DFT results

Within SevenNet-l3i5 (machine-learned potential), AlGaHgSc [Pmmm, orthorhombic] is found to have a bulk modulus K of 78 GPa.
HgSe2Zr [R-3m, rhombohedral] was studied in PET-OMAD-S (machine-learned potential), where its bulk modulus K equals 24 GPa.
Mg2PtAg [Fm-3m] was studied in DFT-PBEsol, where its bulk modulus K equals 101 GPa.
Within hybrid DFT (HSE06), GaHfTiZn [I-4m2, tetragonal] is found to have a bulk modulus K of 117 GPa.
Within DFT (r2SCAN), CuFSeSr [P4/nmm, tetragonal] is found to have a bulk modulus K of 68 GPa.
Ca2Cl2FH [P-4m2, tetragonal] was studied in HSE12, where its bulk modulus K equals 45 GPa.
Ge3SiV4Zr4 [I4mm, tetragonal] was studied in DFT-PBEsol, where its bulk modulus K equals 163 GPa.
Within PET-OMat-S (machine-learned potential), In5N3Sb2 [R-3m, rhombohedral] is found to have a bulk modulus K of 70 GPa.
Na2Li2BaP2 [R-3m] was studied in hybrid DFT (HSE06), where its bulk modulus K equals 36 GPa.
Within PET-OMAD-S (machine-learned potential), cadmium(II) selenide [Cmc2_1, orthorhombic] is found to have a bulk modulus K of 51 GPa. Experimentally, CdSe (P63mc) has a bulk modulus of 53 GPa.
Within Stillinger-Weber (force field), Se5Te2Zn7 [R3m, rhombohedral] is found to have a bulk modulus K of 77 GPa.
Within PET-OMat-S (machine-learned potential), AgLaNaY [P4mm, tetragonal] is found to have a bulk modulus K of 20 GPa.
Bi2Br2STe [P3m1, trigonal] was studied in optPBE-vdW, where its bulk modulus K equals 19 GPa.
Within DFT-PBEsol, Ag2CaP2Sr [P-3m1, trigonal] is found to have a bulk modulus K of 67 GPa.
CdS2Te3Zn4 [R3m, rhombohedral] was studied in DFT-PBEsol, where its bulk modulus K equals 56 GPa.
Within PET-OMat-S (machine-learned potential), Ag2ZnSiTe4 [I-4] is found to have a bulk modulus K of 41 GPa.
Al4NP2As [P-4m2] was studied in GFN1-xTB (tight binding), where its bulk modulus K equals 73 GPa.
Within DFT-PBEsol, Al3AsBi3In [Amm2, orthorhombic] is found to have a bulk modulus K of 46 GPa.
Within hybrid DFT (HSE06), HfTi2Al4 [I4/mmm] is found to have a bulk modulus K of 121 GPa.
Rh3ZnGa2 [P4/mmm] was studied in PET-OMat-S (machine-learned potential), where its bulk modulus K equals 174 GPa.
Pd2CuAgSn8 [I4/mmm] was studied in rev-vdW-DF2, where its bulk modulus K equals 62 GPa.
Hf2S3Se3Zr [P3m1, trigonal] was studied in rVV10, where its bulk modulus K equals 38 GPa.
Within DFT-PBEsol, Au2InSb [Pm, monoclinic] is found to have a bulk modulus K of 95 GPa.
Within PET-OMAD-S (machine-learned potential), CdIn2Te2Se2 [C2] is found to have a bulk modulus K of 27 GPa.
Within DFT-PBEsol, BaMgSi [Pnma, orthorhombic] is found to have a bulk modulus K of 38 GPa.
Within PET-OMat-S (machine-learned potential), As4HgIn4Se [R3m, rhombohedral] is found to have a bulk modulus K of 47 GPa.
CdS3Se3Zn5 [P3m1, trigonal] was studied in Stillinger-Weber (force field), where its bulk modulus K equals 74 GPa.
Within DFT (r2SCAN), Al2NbNi [P4/mmm, tetragonal] is found to have a bulk modulus K of 160 GPa.
Within PET-MAD-S 1.6 (machine-learned potential), Ga6InP7 [I-4m2, tetragonal] is found to have a bulk modulus K of 76 GPa.
Within Stillinger-Weber (force field), SSeTe2Zn4 [R3m, rhombohedral] is found to have a bulk modulus K of 86 GPa.
Within DFT (r2SCAN), MoNi2V5 [P-4m2, tetragonal] is found to have a bulk modulus K of 222 GPa.
Within PET-OMat-S (machine-learned potential), C4TaTi2W [Pmm2, orthorhombic] is found to have a bulk modulus K of 254 GPa.